DFT results

compound & symmetry & case & method & result \\
\hline
L10 NbIr & - & (101) surface plane, 6.9 Å film & r2SCAN & mean distance to the nearest neighbour 2.707 Å \\
RuRh3 & I4/mmm & (100) surface plane, 9.4 Å film & r2SCAN & mean distance to the nearest neighbour 2.618 Å; distance between the film's outermost nuclei 7.464 Å; shortest distance between two atoms 2.587 Å \\
Mg4PdBi & C2/c & (001) surface plane, 5.3 Å film & r2SCAN & mean distance to the nearest neighbour 2.679 Å; distance between the film's outermost nuclei 3.854 Å; shortest distance between two atoms 2.599 Å \\
V4Al5 & I4/mmm & (001) surface plane, 7.1 Å film & r2SCAN & mean distance to the nearest neighbour 2.558 Å; distance between the film's outermost nuclei 5.716 Å; shortest distance between two atoms 2.373 Å \\
La3AgO6 & P2/m & (110) surface plane, 6.4 Å film & HSE06 & mean distance to the nearest neighbour 2.152 Å; distance between the film's outermost nuclei 5.088 Å; shortest distance between two atoms 1.976 Å \\
CuGe2As3 & Imm2 & (100) surface plane, 5.9 Å film & r2SCAN & mean distance to the nearest neighbour 2.387 Å; distance between the film's outermost nuclei 4.678 Å; shortest distance between two atoms 2.329 Å \\
Pb2SeTe & R3m & (11-20) surface, 8.7 Å film & HSE06 & mean distance to the nearest neighbour 2.897 Å; distance between the film's outermost nuclei 6.729 Å; shortest distance between two atoms 2.754 Å \\
TiMoAl2 & Imm2 & (010) surface, 10.5 Å film & r2SCAN & mean distance to the nearest neighbour 2.668 Å; distance between the film's outermost nuclei 8.611 Å; shortest distance between two atoms 2.583 Å \\
Ag5F4Br & I4/m & (100) surface, 7.8 Å film & HSE06 & mean distance to the nearest neighbour 2.346 Å; distance between the film's outermost nuclei 6.898 Å; shortest distance between two atoms 2.255 Å \\
Pt2B & P6_3/mmc & (10-11) surface plane, 4.9 Å film & PBEsol & mean distance to the nearest neighbour 2.054 Å; distance between the film's outermost nuclei 3.786 Å; shortest distance between two atoms 2.026 Å \\
VCr2Pt8 & Immm & (001) surface plane, 11.5 Å film & r2SCAN & mean distance to the nearest neighbour 2.624 Å; distance between the film's outermost nuclei 9.541 Å; shortest distance between two atoms 2.564 Å \\
TiIrCuAl & F-43m & (110) surface plane, 4.3 Å film & r2SCAN & mean distance to the nearest neighbour 2.500 Å; distance between the film's outermost nuclei 2.293 Å; shortest distance between two atoms 2.470 Å \\